Calculated properties

Compound & Space group & Case & Theory & Remark & Result \\
\hline
a-Al$_{2}$O$_{3}$ functionalized with OH at 7.2 groups/nm² & - & C atom (in C16H41N4Ta; bonded to 3 H and C; one of 9 alike) of reacted Ta(NtBu)(NEt2)3 (turned into C16H41N4Ta (with H2 from the slab, on O)), surface coverage 0.45 nm⁻² & r2SCAN+rVV10 & one small patch, and a learned potential made the glass; the surface is metastable, as it has a lower form; other products may be lower & C–H bond length 1.09 angstrom; C-C bond distance 1.54 angstrom; Δz above the uppermost heavy atom of the adsorbate-free surface 5.1 angstrom \\
Si-precovered Ir(211) (3.7 Si per nm²) with adsorbed SiH$_{3}$SiH$_{2}$ & - & supercell area of 1.09 nm² & optB88-vdW//rev-vdW-DF2 & the same calculation in rev-vdW-DF2 missed its lab check on clean surfaces; a pose with a barely broken bond is lower; an adsorbed state may be short-lived & E$_{f}$ (vs. SiH$_{4}$(g), H$_{2}$(g)) -0.79 eV \\
baddeleyite-type hafnium oxide & - & V$_{\mathrm{O}}$-W$_{\mathrm{Hf}}$ pair, charge -2, spin 1, on the O site with 3 Hf at a mean 2.08 Å, about C1 symmetry, nucleus: W with 4 O at 2.06 to 2.18 Å and 2 Hf at 2.75 to 2.77 Å, part of the defect and with the most spin & DD-PBE0 on HSE06 geometries & transition-metal guests' couplings missed their lab check; the ground state is unsure; the orbital term is left out, and may be large; the isotropic part lacks core polarization & b(¹⁸³W) (hyperfine tensor with A∥ = a + 2b) 13.2 MHz \\
the aqueous cleavage of the Si-Si bond of SiH3-SiH3 (a cluster model of silicon) by HF2⁻ & - & 1 further explicit water, etchant at 1 mol/L, associative path & ωB97M-V/SMD//B3LYP-D4 & this method missed its lab check; with so few waters the separated reactants lie too high, so the etchant seems too reactive & relative Gibbs energy of the pre-reactive complex (25 °C, separated reactants as zero) 31.1 kJ/mol; ΔG(INT) vs. separated reactants (adduct, 25 °C) 60.9 kJ/mol; G(TS2) − G(separated reactants) for Si–Si breaking with 2 H transfers at 25 °C 95.1 kJ/mol; ΔG(separated reactants → product complex) at 25 °C -85.7 kJ/mol \\
Ge(111):H (1 ML H on the top Ge atoms) after adsorption of 14.4 O per nm² & - & reaction O(g) → O(surface), 1.25 nm² supercell & rev-vdW-DF2//r2SCAN+rVV10 & r2SCAN+rVV10 missed its lab check on metals; a rebuilt layer, which a real surface needn't reach & average reaction energy from zero to this coverage -5.53 eV \\
Co(CH$_{2}$CHCH$_{2}$)(CO)$_{3}$* → Co(CO)$_{3}$* + CH$_{2}$CHCH$_{2}$* on the (100) face of CoSi, Co/Si-terminated, with 2.6 N(CH$_{3}$)$_{2}$ nm⁻² preadsorbed & - & supercell area of 1.56 nm² & harmonic transition-state theory on optB88-vdW//rev-vdW-DF2 & the same calculation in rev-vdW-DF2 missed its lab check on clean surfaces' barriers; an adsorbed state may be short-lived; the path may rise further; only an estimate, as no saddle converged; may be too fast, as any rise to the separated fragments isn't counted; further bonds break past the saddle & log10(k$_{f}$/s⁻¹) at 200 °C 8.6; log10(k$_{f}$/s⁻¹) at 300 °C 9.5; log10(k$_{f}$/s⁻¹) at 400 °C 10.1 \\
tantalum diboride & #191 & Na$_{\mathrm{i}}$ center & optB86b-vdW on r2SCAN geometries & not checked against measurements; it pushes an atom of B off its site & solution energy of Na relative to bulk Na 11.38 eV \\
silicon & - & Se$_{\mathrm{Si}}$-Al$_{\mathrm{Si}}$ pair, q = 0, S = 1/2, approximately C_3v symmetry & r2SCAN on HSE06 geometries & probably depends on the cell's size & summed spin population Σρ(Al) 0.02 electrons; summed spin population Σρ(Se) 0.03 electrons; summed spin population Σρ(Si) 0.95 electrons \\
tetragonal SrTiO3 & I4/mcm & Al on Ti's site next to a vacancy of O, charge +2, spin 1/2, on the O site with 4 Sr and 2 Ti at a mean 2.49 Å, about C1 symmetry, nucleus: Sr with 12 O at 2.65 to 2.91 Å, 2.79 Å from the atom with the most spin & r2SCAN on HSE06 geometries & some of the distortion may be the host's own & ⁸⁷Sr QCC (eQV_zz/h) -13.9 MHz; spin-up minus spin-down electron count in the atom's Voronoi cell -0.004 electrons \\
pristine bixbyite-type In$_{2}$O$_{3}$(111) & - & O atom (bonded to H and C) of intact adsorbed HCOOH, surface coverage 0.56 nm⁻² & PBEsol ΔSCF on r2SCAN+rVV10 geometries & not checked against measurements; at best metastable, as a reacted form is lower; a bond of the surface opens & ΔE$_{B}$(O 1s) referenced to gas-phase HCOOH (O bonded to H and C) -3.51 eV \\
Ge-Ge bond oxidation of Ge(GeH$_{3}$)(SiH$_{3}$)(OH)-GeH$_{3}$ (SiGe cluster model) by peracetic acid in aqueous solution & - & 3 additional explicit water molecules, 1 M etchant, single-step oxidation & ωB97M-V/C-PCM//B3LYP-D4 & this method missed its lab check & relative Gibbs energy of the TS referenced to separated reactants (2 Ge-O bonds formed, Ge-Ge bond broken, O-O bond broken, H transferred, 25 °C) 126.6 kJ/mol \\
molybdenum phosphide & #187 & Os$_{\mathrm{P}}$ center, chemical potentials bounded by the elemental phases or spontaneous vacancy formation, competing compounds not considered & r²SCAN & not checked against measurements & solution energy of Os under Mo-rich conditions, relative to bulk Os 3.63 eV; solution energy of Os under P-rich conditions, relative to bulk Os 5.04 eV \\
gaseous HfS & - & name: hafnium monosulfide & binary-encounter-Bethe (BEB) theory on G0W0 levels//ωB97X-D3(BJ) & not checked against measurements & peak total electron-impact ionisation cross-section 10.8 Å²; position of the maximum in the electron ionisation cross-section 50 eV \\
F-43m phase of GaP with Si-for-Ga substitution at 6.25% of the Ga positions (doping level 1.5×10²¹ cm⁻³) & - & neutral dopants in a periodic supercell, undoped r2SCAN lattice parameters, without SOC & HSE06 on r2SCAN geometries & this method missed its lab check & calculated doped-minus-undoped band gap difference using the host-like band edges -0.083 eV \\
product-complex minimum on the gas-phase potential energy surface for the protolysis MoH$_{2}$Cl$_{2}$ + H$_{2}$ → MoH$_{3}$Cl + HCl & - & triplet state & ωB97M-V//ωB97X-D3(BJ) & not checked against measurements & H$_{rel}$ (298 K, separated reactants as zero) 99.6 kJ/mol \\
OH-covered a-SiO$_{2}$ with 4.1 OH sites per nm² & - & reaction O-H* + O-InEt2* → (O)2InEt* + C2H6 (later ligand exchange; following O-H* + InEt3 → O-InEt2* + C2H6; the grafted In is bonded to one O and one OH of the surface), cell area 1.45 nm² & HSE06-D3(BJ)//r2SCAN+rVV10 & not checked against measurements; one patch of a glass that a learned potential made & energy of the separated products relative to the initial state 0.12 eV; reaction energy, separated-product limit, at the best site found 0.08 eV; reaction energy to the bound products, pre-desorption -0.15 eV; volatile by-product desorption energy 0.27 eV \\